* BiBa₅SbO₂ (Cm, No. 8): MACE-MPA-0 (machine-learned potential) S-wave velocity of the polycrystalline material 1.620 km/s, elastic Debye temperature θD 163.1 K
* Zn₃Pt₃ScZr₂ (Amm2, No. 38): PET-OMAD-S (machine-learned potential) S-wave velocity of the polycrystalline material 2.097 km/s, elastic Debye temperature θD 273.3 K
* RuNi3Cu2 (P3m1): PBEsol S-wave velocity of the polycrystalline material 3.025 km/s, elastic Debye temperature θD 448.9 K
* Nb₂TaTi₃Ge₄ (Amm2, No. 38): PET-OMat-S (machine-learned potential) S-wave velocity of the polycrystalline material 3.183 km/s, elastic Debye temperature θD 414.4 K
* ordered Ba₀.₅Sr₀.₅Ga₂Te₄ (C222, No. 21): PBEsol S-wave velocity of the polycrystalline material 1.660 km/s, elastic Debye temperature θD 171.2 K
* SnInCu₃Pd₄ (Cm, No. 8): PET-MAD-S 1.6 (machine-learned potential) S-wave velocity of the polycrystalline material 1.751 km/s, elastic Debye temperature θD 239.0 K
* ordered Ba₀.₅Sr₀.₅Ga₃Al₀.₇₅In₀.₂₅ (I4mm, No. 107): PET-OMat-S (machine-learned potential) S-wave velocity of the polycrystalline material 2.118 km/s, elastic Debye temperature θD 246.4 K
* Bi₅Pb₂Ba₄ (P2/m, No. 10): PBEsol S-wave velocity of the polycrystalline material 1.382 km/s, elastic Debye temperature θD 137.6 K
* Co21NiPt2 (Immm): EAM (force field) S-wave velocity of the polycrystalline material 2.379 km/s, elastic Debye temperature θD 354.5 K
* Ag₃Y₃Cd₂Mg₄ (Imm2, No. 44): r2SCAN S-wave velocity of the polycrystalline material 2.184 km/s, elastic Debye temperature θD 260.4 K
* PdNi₄Co₅Fe₂ (C2/m, No. 12): EAM (force field) S-wave velocity of the polycrystalline material 2.541 km/s, elastic Debye temperature θD 376.3 K
* Zn₄Pd₃AgBa₂ (C222, No. 21): PBEsol S-wave velocity of the polycrystalline material 1.274 km/s, elastic Debye temperature θD 156.5 K
* Ir₆ZrHfB (F-43m, No. 216): MACE-MPA-0 (machine-learned potential) S-wave velocity of the polycrystalline material 2.803 km/s, elastic Debye temperature θD 379.5 K
* Bi₄Au₃AgSr₄ (P-43m, No. 215): SevenNet-l3i5 (machine-learned potential) S-wave velocity of the polycrystalline material 0.719 km/s, elastic Debye temperature θD 77.74 K
* ordered NaSe₀.₂₅S₀.₇₅ (P3m1, No. 156): PBEsol S-wave velocity of the polycrystalline material 2.436 km/s, elastic Debye temperature θD 286.4 K
* ordered Hf₀.₅Zr₀.₅IrSb (P-42m, No. 111): PBEsol S-wave velocity of the polycrystalline material 2.356 km/s, elastic Debye temperature θD 283.7 K
* GaAlInBP₄ (Pm, No. 6): HSE06 S-wave velocity of the polycrystalline material 3.842 km/s, elastic Debye temperature θD 472.5 K
* Ba4CuAu3As4 (Imm2): MACE-MPA-0 (machine-learned potential) S-wave velocity of the polycrystalline material 2.059 km/s, elastic Debye temperature θD 225.1 K
* Zn₂Cd₃MgTe₄S₂ (Cm, No. 8): PET-OMat-S (machine-learned potential) S-wave velocity of the polycrystalline material 1.820 km/s, elastic Debye temperature θD 195.4 K
* BaGeAsP (I2₁2₁2₁, No. 24): MACE-MPA-0 (machine-learned potential) S-wave velocity of the polycrystalline material 1.687 km/s, elastic Debye temperature θD 186.4 K
* Ni4Al2Si5Ge (P1): SevenNet-l3i5 (machine-learned potential) S-wave velocity of the polycrystalline material 2.880 km/s, elastic Debye temperature θD 405.9 K
* AuCoBaP (P4/nmm, No. 129): PBEsol S-wave velocity of the polycrystalline material 1.984 km/s, elastic Debye temperature θD 240.9 K
* PdCo₄ (R-3m, No. 166): r2SCAN S-wave velocity of the polycrystalline material 3.098 km/s, elastic Debye temperature θD 452.9 K
* Ni₄PtFeMn₄ (P4/m, No. 83): PBEsol S-wave velocity of the polycrystalline material 2.533 km/s, elastic Debye temperature θD 368.2 K